Calculated properties

orthorhombic HfNiAs in Pnma was studied in r2SCAN (remark: metallic, and in good metals electrons carry most of the heat), where its bulk-to-shear modulus ratio equals 2.41, its speed of longitudinal sound waves equals 4.91 km/s, its transverse wave speed c_T equals 2.54 km/s, its mean acoustic wave velocity equals 2.84 km/s, its θ_Debye equals 343 K and its minimum lattice thermal conductivity κ_min equals 0.92 W m⁻¹ K⁻¹. monoclinic PbMgI₄ in C2/m was studied in r²SCAN+rVV10, where its atomic volume equals 38.7 Å³/atom. tetragonal SrY₂In₂ in P4/mbm was studied in r2SCAN, where its first-neighbor distance r(Y–In) equals 3.17 angstrom and its Sr–Sr nearest-neighbor distance equals 3.48 angstrom. SrLaAuTe2Se in Cmcm was studied in r²SCAN+rVV10, where its DOS effective mass m_d* of the conduction band equals 0.66 mₑ, its 300 K effective density of conduction-band states N_C equals 1.4e+19 cm^-3, its energy offset of the second conduction band from the first equals 0.03 eV, its m_h equals 0.68 mₑ, its m*_DOS,h equals 0.95 mₑ and its effective DOS N_v (T = 300 K) equals 2.3e+19 cm^-3. tetragonal LaPdPtGa₂ in P4/nmm was studied in r2SCAN, where its C11 equals 167 GPa, its C12 equals 77.4 GPa, its C13 equals 110 GPa, its C33 equals 142 GPa, its C44 equals 27.4 GPa and its C66 equals -0.9 GPa. Within r²SCAN+rVV10, trigonal PtSeS in P3m1 is found to have a hole effective mass in the ab plane of 1.2 mₑ and a m_h* along c of 0.40 mₑ. monoclinic NiIrO₄ in P2/c was studied in r²SCAN+U, where its atomic volume equals 10.3 Å³/atom. tetragonal Sc₃Rh₂In in P4/mmm was studied in r2SCAN, where its interband imaginary permittivity ε″ at 3 eV equals 10 and its interband imaginary permittivity ε″ at 5 eV equals 13. Within r2SCAN, orthorhombic CeRuB₂ in Pnma is found to have a bulk modulus K of 190 GPa. tetragonal NiNb₂O₆ in P4₂/mnm was studied in r²SCAN+U, where its electric field gradient V_zz at Ni equals -0.70 ×10²¹ V/m², its nickel electric field gradient (EFG) asymmetry parameter equals 0.96, its magnitude of C_Q(Ni) equals 2.74 MHz, its highest ν_NQR(Ni) equals 1.57 MHz, its electric field gradient V_zz at Nb equals 2.94 ×10²¹ V/m² and its niobium electric field gradient (EFG) asymmetry parameter equals 0.89. tetragonal MoCrCo₂ in P4/mmm was studied in r2SCAN, where its site-projected magnetic moment of Mo equals -0.42 μ_B and its site-projected magnetic moment of Cr equals 1.86 μ_B. Tl5GaBr6 in C2/m was studied in r²SCAN+rVV10, where its first-neighbor distance r(Ga–Br) equals 3.13 angstrom and its first-neighbor distance r(Tl–Br) equals 3.26 angstrom. monoclinic KAgTiTe₃ in P2₁/m was studied in r²SCAN+rVV10, where its energy above the convex hull equals 7 meV per atom, its cohesion energy equals 3.55 eV/atom, its calculated density equals 5.55 g cm⁻³ and its ΔE_f with SOC equals -0.790 eV/atom. CsRb3Cd2Pb2 in Pm was studied in r2SCAN, where its bulk modulus K equals 12 GPa. Within HSE06, triclinic C₈H₈BrNO in P1̄ is found to have a computed min. direct gap of 4.16 eV and a computed E_g (with SOC) of 4.13 eV. CaNiGe2 in Immm was studied in r2SCAN, where its average partial charge on calcium by Bader partitioning equals 1.36 e, its average partial charge on nickel by Bader partitioning equals -0.48 e and its average partial charge on germanium by Bader partitioning equals -0.44 e. huntite-type TbAl₃(BO₃)₄ was studied in r2SCAN, where its average Bader volume per Tb atom equals 13.6 Å³, its average Bader volume per Al atom equals 3.2 Å³, its average Bader volume per B atom equals 1.4 Å³ and its average Bader volume per O atom equals 12.6 Å³. orthorhombic NbAuZnGa in Pmmm was studied in r2SCAN, where its magnitude of C_Q(Zn) equals 13.0 MHz, its highest ν_NQR(Zn) equals 3.76 MHz, its electric field gradient V_zz at Ga equals 11.0 ×10²¹ V/m², its gallium electric field gradient (EFG) asymmetry parameter equals 0.14, its magnitude of C_Q(Ga) equals 45.6 MHz and its highest ν_NQR(Ga) equals 22.9 MHz. triclinic Pt₆Cu₅ in P1̄ was studied in r2SCAN, where its E_form equals -0.12 eV/atom. orthorhombic BaIn₂Se₂S₂ in Cccm was studied in r²SCAN+rVV10, where its energy above the convex hull equals 13 meV per atom, its cohesion energy equals 4.00 eV/atom and its calculated density equals 4.73 g cm⁻³. Within r²SCAN+rVV10, tetragonal Ca₂La₄Sb₃O₂ in I4/mmm is found to have a real permittivity ε′ at 633 nm of 5.8 and an imaginary dielectric function ε_2(633 nm) of 3.6. tetragonal Ti₅MoFe₄ in P4/mmm was studied in r2SCAN, where its interband imaginary permittivity ε″ at 0.5 eV equals 30, its interband imaginary permittivity ε″ at 0.75 eV equals 29, its interband imaginary permittivity ε″ at 1 eV equals 33, its interband imaginary permittivity ε″ at 1.25 eV equals 29, its interband imaginary permittivity ε″ at 1.5 eV equals 29 and its interband imaginary permittivity ε″ at 2 eV equals 36. Sr7Mn7O20 in P2/m was studied in HSE06, where its computed bandgap energy equals 1.82 eV. Within r²SCAN + SOC, Ag2WS4 in P-42m is found to have a SOC-induced valence-band spin splitting of 0.00 meV, a SOC-induced conduction-band spin splitting of 43 meV and a spin-splitting parameter α of the conduction band of 0.43 eV Å. Within r2SCAN, Zr8C5 in R-3m is found to have an atomic volume of 16.1 Å³/atom. tetragonal LaTiSi in P4/nmm was studied in r2SCAN (remark: With all its spins parallel, the crystal lies 26 meV per spin above this order in r2SCAN, which is far more than in the model. So its spins don't follow the model, and none of these values can be relied on), where its mean combined spin moment of each Ti atom and the polarization it induces equals 1.26 μ_B. Within r2SCAN, orthorhombic BaSrSn₂ in Pmc2₁ is found to have a bulk modulus K of 34 GPa. PdAlSi in F-43m was studied in r2SCAN, where its partial DOS of Pd 4d states at E_F per eV and Pd atom equals 0.13, its partial DOS of Al 3p states at E_F per eV and Al atom equals 0.23 and its partial DOS of Si 3p states at E_F per eV and Si atom equals 0.45. rhombohedral Hf₃Pd₄ in R3̄ was studied in r2SCAN, where its real permittivity ε′ at 633 nm equals -2.3 and its imaginary dielectric function ε_2(633 nm) equals 14. Within HSE06, monoclinic CeCuBr₆ in C2/m is found to have a computed min. direct gap of 1.95 eV. orthorhombic Zr₂CoGe in Pmn2₁ was studied in r2SCAN, where its computed bandgap energy equals 0.00 eV. monoclinic SrHCl₃ in P2₁/c was studied in r2SCAN, where its energy spacing of the two uppermost valence bands equals 0.00 eV.